{"compound": "monoclinic hafnium(IV) oxide", "space_group": "P21/c", "system": "C-La pair (C_O–La_Hf), O site type: 3 × Hf at mean 2.08 Å, spin polarization 2 μB at q = +1 and 1 μB at q = 0, metastable minimum used for q = 0", "method": "HSE06", "remark": "it has rearranged away from the named sites; one charge is never the lowest (negative U); such energies were too low in their lab check", "vertical emission energy for radiative electron capture at charge state +1 [eV]": 1.58, "optical ionization energy (vertical) for electron detrapping from charge 0 [eV]": 3.91}
{"compound": "4H-SiC", "space_group": "P63mc", "system": "Ru on Si's site, on the hexagonal site of Si, net spin 0 μB at charge 0 and 1 μB at charge -1", "method": "DD-r²SCAN", "remark": "such values missed their lab check", "vertical emission energy for radiative electron capture at charge state 0 [eV]": 0.35, "optical ionization energy (vertical) for electron detrapping from charge -1 [eV]": 0.95, "classical (Franck-Condon) emission energy for radiative hole capture at charge -1 [eV]": 2.55, "E_abs for hole photoemission to the valence band from q = 0 (vertical) [eV]": 3.15}
{"compound": "ordered Hf0.5Zr0.5O2", "space_group": "Pc", "system": "Hf-site Au, μ_tot(q = 0) = 1 μB, μ_tot(q = -1) = 0 μB", "method": "DD-r²SCAN", "remark": "such values missed their lab check", "vertical emission energy for radiative electron capture at charge state 0 [eV]": 3.30, "optical ionization energy (vertical) for electron detrapping from charge -1 [eV]": 5.64}
{"compound": "zircon-type ZrSiO4", "system": "vacancy on the O sublattice, μ_tot(q = +1) = 1 μB, μ_tot(q = 0) = 0 μB", "method": "HSE06", "remark": "one charge is never the lowest (negative U); such energies were too low in their lab check", "vertical emission energy for radiative electron capture at charge state +1 [eV]": 2.04, "optical ionization energy (vertical) for electron detrapping from charge 0 [eV]": 4.81, "classical (Franck-Condon) emission energy for radiative hole capture at charge 0 [eV]": 1.65, "E_abs for hole photoemission to the valence band from q = +1 (vertical) [eV]": 4.42}
{"compound": "zinc-blende gallium monoarsenide", "system": "Ga-H pair (Ga_As–H_i), μ_tot(q = 0) = 1 μB, μ_tot(q = -1) = 0 μB", "method": "r2SCAN", "remark": "such energies were too low in their lab check", "vertical emission energy for radiative electron capture at charge state 0 [eV]": 0.48, "E_abs for hole photoemission to the valence band from q = 0 (vertical) [eV]": 0.48}
{"compound": "cubic cadmium(II) telluride", "system": "Cd-site Sb, μ_tot(q = +2) = 1 μB, μ_tot(q = +1) = 0 μB", "method": "HISS", "remark": "such values missed their lab check", "vertical emission energy for radiative electron capture at charge state +2 [eV]": 1.35, "E_abs for hole photoemission to the valence band from q = +2 (vertical) [eV]": 0.50}
{"compound": "diamond-cubic Ge", "space_group": "Fd-3m", "system": "Si on Ge's site next to a vacancy of Ge, net spin 0 μB at charge 0 and 1 μB at charge -1, in a metastable form at charge -1", "method": "DD-r²SCAN", "remark": "the spin is unsure; the pair isn't bound at some charges; depends on the cell's size; such values missed their lab check", "vertical emission energy for radiative electron capture at charge state 0 [eV]": 0.49, "optical ionization energy (vertical) for electron detrapping from charge -1 [eV]": 0.53, "classical (Franck-Condon) emission energy for radiative hole capture at charge -1 [eV]": 0.18, "E_abs for hole photoemission to the valence band from q = 0 (vertical) [eV]": 0.21}
{"compound": "alpha-aluminum(III) oxide", "system": "Al-site In, μ_tot(q = +1) = 1 μB, μ_tot(q = 0) = 0 μB", "method": "HSE06", "remark": "such energies were too low in their lab check", "vertical emission energy for radiative electron capture at charge state +1 [eV]": 6.47, "E_abs for hole photoemission to the valence band from q = +1 (vertical) [eV]": 1.65}
{"compound": "rutile germanium(IV) oxide", "space_group": "P42/mnm", "system": "Ge-site Cd, μ_tot(q = 0) = 2 μB, μ_tot(q = -1) = 1 μB", "method": "DD-r²SCAN", "remark": "such values missed their lab check", "vertical emission energy for radiative electron capture at charge state 0 [eV]": 3.03, "optical ionization energy (vertical) for electron detrapping from charge -1 [eV]": 4.50, "classical (Franck-Condon) emission energy for radiative hole capture at charge -1 [eV]": 0.50, "E_abs for hole photoemission to the valence band from q = 0 (vertical) [eV]": 1.97}
{"compound": "wurtzite gallium mononitride", "space_group": "P63mc", "system": "Ge-vacancy pair (Ge_Ga–V_N), net spin moment: 0 μB for charge +2, 1 μB for charge +1, metastable defect configuration for charge +1", "method": "DD-r²SCAN", "remark": "the pair isn't bound at some charges; such values missed their lab check", "vertical emission energy for radiative electron capture at charge state +2 [eV]": 0.44, "optical ionization energy (vertical) for electron detrapping from charge +1 [eV]": 2.03, "classical (Franck-Condon) emission energy for radiative hole capture at charge +1 [eV]": 1.66, "E_abs for hole photoemission to the valence band from q = +2 (vertical) [eV]": 3.25}
{"compound": "diamond cubic elemental silicon", "space_group": "Fd-3m", "system": "substitutional O impurity, μ_tot(q = 0) = 0 μB, μ_tot(q = -1) = 1 μB", "method": "HISS", "remark": "it has rearranged away from the named sites; a lower electronic state was found; such values missed their lab check", "vertical emission energy for radiative electron capture at charge state 0 [eV]": 0.20, "optical ionization energy (vertical) for electron detrapping from charge -1 [eV]": 0.56, "classical (Franck-Condon) emission energy for radiative hole capture at charge -1 [eV]": 0.87, "E_abs for hole photoemission to the valence band from q = 0 (vertical) [eV]": 1.22}
{"compound": "α-quartz silicon(IV) oxide", "system": "C-K pair (C_O–K_i), net spin moment: 2 μB for charge +1, 1 μB for charge 0, metastable defect configuration for charge 0", "method": "DD-r²SCAN", "remark": "such values missed their lab check", "vertical emission energy for radiative electron capture at charge state +1 [eV]": 3.33, "optical ionization energy (vertical) for electron detrapping from charge 0 [eV]": 5.87, "classical (Franck-Condon) emission energy for radiative hole capture at charge 0 [eV]": 4.71, "E_abs for hole photoemission to the valence band from q = +1 (vertical) [eV]": 7.25}
{"compound": "beta-gallium sesquioxide", "system": "N-vacancy pair (N_O–V_Ga), 4 O around the Ga site (mean 1.84 Å) and 3 Ga around the O site (mean 1.87 Å), M = 1 μ_B for charge +1, 2 μ_B for charge 0, charge +1 in its metastable form", "method": "HISS", "remark": "it has rearranged away from the named sites; the same atoms are lower as another defect; one charge is never the lowest (negative U); the host also self-traps holes; such values missed their lab check", "classical (Franck-Condon) emission energy for radiative hole capture at charge 0 [eV]": 0.77}
{"compound": "cuprite red copper oxide", "system": "Cu-site Mg, μ_tot(q = +1) = 0 μB, μ_tot(q = 0) = 1 μB", "method": "HISS", "remark": "it has rearranged away from the named sites; such values missed their lab check", "vertical emission energy for radiative electron capture at charge state +1 [eV]": 0.49, "optical ionization energy (vertical) for electron detrapping from charge 0 [eV]": 1.00, "classical (Franck-Condon) emission energy for radiative hole capture at charge 0 [eV]": 1.85, "E_abs for hole photoemission to the valence band from q = +1 (vertical) [eV]": 2.37}
{"compound": "cubic scandium sesquioxide", "system": "vacancy on the Sc sublattice, Sc site, CN = 6 (O), d_avg = 2.12 Å, M = 1 μB (q = -2), 0 μB (q = -3)", "method": "HSE06", "remark": "one charge is never the lowest (negative U); such energies were too low in their lab check", "vertical emission energy for radiative electron capture at charge state -2 [eV]": 2.88, "optical ionization energy (vertical) for electron detrapping from charge -3 [eV]": 5.25, "classical (Franck-Condon) emission energy for radiative hole capture at charge -3 [eV]": 0.46, "E_abs for hole photoemission to the valence band from q = -2 (vertical) [eV]": 2.83}
{"compound": "bixbyite diindium trioxide", "system": "In-site Ag, In site type: 6 × O at mean 2.18 Å, spin polarization 1 μB at q = +1 and 0 μB at q = 0, metastable minimum used for q = 0", "method": "DD-r²SCAN", "remark": "a lower electronic state was found; the host also self-traps holes; such values missed their lab check", "classical (Franck-Condon) emission energy for radiative hole capture at charge 0 [eV]": 0.62, "E_abs for hole photoemission to the valence band from q = +1 (vertical) [eV]": 2.43}
{"compound": "zinc-blende GaP", "space_group": "F-43m", "system": "interstitial P, net spin 1 μB at charge 0 and 0 μB at charge -1", "method": "HSE06", "remark": "such energies were too low in their lab check", "vertical emission energy for radiative electron capture at charge state 0 [eV]": 0.70, "optical ionization energy (vertical) for electron detrapping from charge -1 [eV]": 1.31, "classical (Franck-Condon) emission energy for radiative hole capture at charge -1 [eV]": 0.95, "E_abs for hole photoemission to the valence band from q = 0 (vertical) [eV]": 1.55}
{"compound": "carbon", "space_group": "Fd-3m", "system": "substitutional Tc impurity, μ_tot(q = +1) = 2 μB, μ_tot(q = 0) = 1 μB", "method": "r2SCAN", "remark": "such energies were too low in their lab check", "vertical emission energy for radiative electron capture at charge state +1 [eV]": 3.48, "optical ionization energy (vertical) for electron detrapping from charge 0 [eV]": 3.56, "classical (Franck-Condon) emission energy for radiative hole capture at charge 0 [eV]": 0.80, "E_abs for hole photoemission to the valence band from q = +1 (vertical) [eV]": 0.88}
{"compound": "monoclinic ZrO2", "space_group": "P21/c", "system": "As on O's site, on the O site with 3 Zr neighbours at a mean 2.09 Å, net spin 1 μB at charge +6 and 0 μB at charge +5, in a metastable form at charge +6", "method": "HISS", "remark": "it has rearranged away from the named sites; one charge is never the lowest (negative U); an unsure charge correction; such values missed their lab check", "vertical emission energy for radiative electron capture at charge state +6 [eV]": 4.22}
{"compound": "beta-trisilicon tetranitride", "system": "P-P pair (P_Si–P_Si), net spin moment: 1 μB for charge +1, 0 μB for charge 0, metastable defect configuration for charge 0", "method": "DD-r²SCAN", "remark": "one charge is never the lowest (negative U); such values missed their lab check", "vertical emission energy for radiative electron capture at charge state +1 [eV]": 1.83, "optical ionization energy (vertical) for electron detrapping from charge 0 [eV]": 4.80, "classical (Franck-Condon) emission energy for radiative hole capture at charge 0 [eV]": 2.15, "E_abs for hole photoemission to the valence band from q = +1 (vertical) [eV]": 5.12}
{"compound": "hexagonal lanthanum sesquioxide", "system": "La-site Sn, net spin moment: 0 μB for charge +1, 1 μB for charge 0, metastable defect configuration for charge +1", "method": "HISS", "remark": "one charge is never the lowest (negative U); such values missed their lab check", "vertical emission energy for radiative electron capture at charge state +1 [eV]": 0.82, "optical ionization energy (vertical) for electron detrapping from charge 0 [eV]": 3.86}
{"compound": "anatase (titanium(IV) oxide)", "system": "Ti-site Ni, μ_tot(q = -1) = 1 μB, μ_tot(q = -2) = 2 μB", "method": "HSE06", "remark": "a lower electronic state was found; the host also self-traps holes; such energies were too low in their lab check", "classical (Franck-Condon) emission energy for radiative hole capture at charge -2 [eV]": 0.31, "E_abs for hole photoemission to the valence band from q = -1 (vertical) [eV]": 2.79}
{"compound": "wurtzite beryllium monoxide", "space_group": "P63mc", "system": "Be-site B, net spin moment: 0 μB for charge -3, 1 μB for charge -4, metastable defect configuration for charge -3", "method": "DD-r²SCAN", "remark": "the same atoms are lower as another defect; an unsure charge correction; such values missed their lab check", "vertical emission energy for radiative electron capture at charge state -3 [eV]": 0.24, "optical ionization energy (vertical) for electron detrapping from charge -4 [eV]": 3.89, "classical (Franck-Condon) emission energy for radiative hole capture at charge -4 [eV]": 7.82, "E_abs for hole photoemission to the valence band from q = -3 (vertical) [eV]": 11.48}
{"compound": "h-BN", "space_group": "P63/mmc", "system": "vacancy of B, net spin 2 μB at charge -1 and 1 μB at charge -2", "method": "HISS", "remark": "such values missed their lab check", "vertical emission energy for radiative electron capture at charge state -1 [eV]": 0.93, "optical ionization energy (vertical) for electron detrapping from charge -2 [eV]": 3.25, "classical (Franck-Condon) emission energy for radiative hole capture at charge -2 [eV]": 3.01, "E_abs for hole photoemission to the valence band from q = -1 (vertical) [eV]": 5.33}
{"compound": "rock-salt magnesium monoxide", "system": "Mg-site Pd, μ_tot(q = +2) = 0 μB, μ_tot(q = +1) = 1 μB", "method": "HSE06", "remark": "such energies were too low in their lab check", "vertical emission energy for radiative electron capture at charge state +2 [eV]": 3.26, "optical ionization energy (vertical) for electron detrapping from charge +1 [eV]": 6.22, "classical (Franck-Condon) emission energy for radiative hole capture at charge +1 [eV]": 0.32, "E_abs for hole photoemission to the valence band from q = +2 (vertical) [eV]": 3.28}
{"compound": "zinc-blende aluminium arsenide", "space_group": "F-43m", "system": "antisite Al on the As sublattice, μ_tot(q = +4) = 0 μB, μ_tot(q = +3) = 1 μB", "method": "r2SCAN", "remark": "one charge is never the lowest (negative U); one charge would lose its carrier to a band; such energies were too low in their lab check", "vertical emission energy for radiative electron capture at charge state +4 [eV]": 1.43, "E_abs for hole photoemission to the valence band from q = +4 (vertical) [eV]": 0.37}
{"compound": "wurtzite aluminium nitride", "system": "Al-site Li, net spin moment: 3 μB for charge +1, 2 μB for charge 0, metastable defect configuration for charge 0", "method": "DD-r²SCAN", "remark": "the spin is unsure; such values missed their lab check", "vertical emission energy for radiative electron capture at charge state +1 [eV]": 4.72, "optical ionization energy (vertical) for electron detrapping from charge 0 [eV]": 6.41, "classical (Franck-Condon) emission energy for radiative hole capture at charge 0 [eV]": 0.24, "E_abs for hole photoemission to the valence band from q = +1 (vertical) [eV]": 1.93}
{"compound": "tetragonal SrTiO3", "space_group": "I4/mcm", "system": "Co on Ti's site, net spin 1 μB at charge 0 and 2 μB at charge -1, in a metastable form at charge -1", "method": "HSE06", "remark": "the spin is unsure; a lower electronic state was found; depends on the cell's size; may include a distortion of the host itself; such energies were too low in their lab check", "vertical emission energy for radiative electron capture at charge state 0 [eV]": 1.07, "optical ionization energy (vertical) for electron detrapping from charge -1 [eV]": 3.30, "classical (Franck-Condon) emission energy for radiative hole capture at charge -1 [eV]": 0.06, "E_abs for hole photoemission to the valence band from q = 0 (vertical) [eV]": 2.29}